Calculated properties

crystal & space group & system & functional & result \\
\hline
cubic diiridium phosphide & Fm$\bar{3}$m & neutral O interstitial defect (O$_{\mathrm{i}}$), periodic cell with 24 atoms & rSCAN & mean density of states in a window of roughly ±0.4 eV centred on E$_{F}$ 0.353 states/eV per atom \\
MgTiCu2 & P4/mmm & Ta substituting for Ti, 25% Ta & PW91 & mean density of states in a window of roughly ±0.4 eV centred on E$_{F}$ 0.703 states/eV per atom; degree of spin polarisation around E$_{F}$ 4.29 %; total magnetic moment per cell 1.337 μB; max. atomic spin moment m$_{s}$ 0.396 μB \\
orthorhombic Ru$_{3}$Ni & Pmmm & (110) surface, 6.5 Å thick film & DFT-PBEsol & mean density of states in a window of roughly ±0.2 eV centred on E$_{F}$ 1.212 states/eV per atom \\
wurtzite aluminum nitride & - & (10$\bar{1}$0) surface, 8.1 Å thick film & DFT-PBEsol & surface energy γ 2.3 J m-2 \\